Calculated properties

- Sr2SnO4 [P42/ncm], +3.6% biaxial strain in the (001) plane: r2SCAN meta-GGA (remark: doubtful) energy relative to the unstrained cell 19.68 meV/atom
- Sc2PdSb3 [P-4m2], +1.5% biaxial strain in the (001) plane: SCAN+rVV10 (remark: doubtful) energy relative to the unstrained cell 4.542 meV/atom
- MnAl6 [#63], uniaxial strain ε = -2.25% along [001]: PET-OMAD-S (machine-learned potential) energy relative to the unstrained cell 3.240 meV/atom, uniaxial stress, positive in tension -3.166 GPa
- Mg2SnS4 [#121], +2.4% (100) biaxial strain: DFT-LDA energy relative to the unstrained cell 2.702 meV/atom, mean in-plane stress, positive in tension 0.716 GPa
- Sc2GaF9 [#164], uniaxial strain ε = -1.2% along [0001]: r2SCAN meta-GGA energy relative to the unstrained cell 0.511 meV/atom, uniaxial stress, positive in tension -0.768 GPa
- arsenic trioxide (As2O3) [#160], uniaxial strain ε = -3% along [1-100]: PET-OMat-S+D3(BJ) (machine-learned potential) (remark: doubtful: it relaxed to a cell whose proportions differ from the given one's by over 8%) energy relative to the unstrained cell 5.558 meV/atom, uniaxial stress, positive in tension -3.249 GPa
- Hf2ZrTiO8 [#12], +0.5% (001) biaxial strain: MACE-MPA-0 (machine-learned potential) energy relative to the unstrained cell 0.557 meV/atom, mean in-plane stress, positive in tension 1.426 GPa
- Zn3SeTe2 [C222], +1.5% biaxial strain in the (001) plane, other dimensions held: Stillinger-Weber (force field) (remark: doubtful: it relaxed to a cell whose proportions differ from the given one's by over 8%) energy relative to the unstrained cell 5.306 meV/atom, mean in-plane stress, positive in tension 2.152 GPa
- Fe3AlInSi3 [#2], -1% (001) biaxial strain: DFT (PBEsol) energy relative to the unstrained cell 2.889 meV/atom, mean in-plane stress, positive in tension -3.595 GPa
- HfTa4C3N [#8], uniaxial strain ε = +0.5% along [100]: PET-OMAD-S (machine-learned potential) energy relative to the unstrained cell 0.331 meV/atom, uniaxial stress, positive in tension 1.700 GPa
- antifluorite dimagnesium carbide, uniaxial strain ε = -2% along [111]: SCAN+rVV10 energy relative to the unstrained cell 2.810 meV/atom, uniaxial stress, positive in tension -3.533 GPa
- Bi2Ge3O9 [#176], +1.5% (0001) biaxial strain: r2SCAN meta-GGA energy relative to the unstrained cell 1.719 meV/atom, mean in-plane stress, positive in tension 1.447 GPa
- Rb2AgTlF6 [#12], +2% [100] uniaxial strain, lateral dimensions fixed: PET-OMAD-S (machine-learned potential) energy relative to the unstrained cell 1.284 meV/atom, uniaxial stress, positive in tension 1.127 GPa
- Y2AuPd3 [#99], uniaxial strain ε = +0.5% along [100]: r2SCAN meta-GGA energy relative to the unstrained cell 0.099 meV/atom, uniaxial stress, positive in tension 0.324 GPa
- Ti4VGe3 [#140], uniaxial strain ε = -2.4% along [110]: PET-OMAD-S (machine-learned potential) energy relative to the unstrained cell 7.071 meV/atom, uniaxial stress, positive in tension -6.346 GPa
- bismuth dioxide (BiO2) [#15], +1.5% (100) biaxial strain: MACE-MPA-0 (machine-learned potential) energy relative to the unstrained cell 2.877 meV/atom, mean in-plane stress, positive in tension 1.907 GPa